{"compound": "triclinic K2SnSi6O15", "space_group": "P-1, #2", "system": "119Sn Mössbauer effect", "method": "r²SCAN", "chemical isomer shift of tin relative to SnO2 or CaSnO3 [mm/s]": -0.20, "electric quadrupole splitting at the tin nucleus [mm/s]": -0.22, "Sn-site V_zz [×10²¹ V/m²]": 2.69, "asymmetry parameter of the electric field gradient at Sn": 0.04}
{"compound": "orthorhombic Bi2SnO5", "space_group": "Pnma, #62", "system": "119Sn Mössbauer effect", "method": "r²SCAN", "chemical isomer shift of tin relative to SnO2 or CaSnO3 [mm/s]": 0.13, "electric quadrupole splitting at the tin nucleus [mm/s]": -0.58, "Sn-site V_zz [×10²¹ V/m²]": 6.82, "asymmetry parameter of the electric field gradient at Sn": 0.42}
{"compound": "triclinic RbAcSn2Br8", "space_group": "P-1, #2", "system": "119Sn Mössbauer effect", "method": "r²SCAN+rVV10", "chemical isomer shift of tin relative to SnO2 or CaSnO3 [mm/s]": 3.92, "electric quadrupole splitting at the tin nucleus [mm/s]": 0.94, "Sn-site V_zz [×10²¹ V/m²]": -11.2, "asymmetry parameter of the electric field gradient at Sn": 0.14}
{"compound": "Mg30SnVO32", "space_group": "P4/mmm", "system": "119Sn Mössbauer spectrum", "method": "r²SCAN", "chemical isomer shift of tin relative to SnO2 or CaSnO3 [mm/s]": 4.26, "electric quadrupole splitting at the tin nucleus [mm/s]": -0.02, "Sn-site V_zz [×10²¹ V/m²]": 0.21, "asymmetry parameter of the electric field gradient at Sn": 0.00}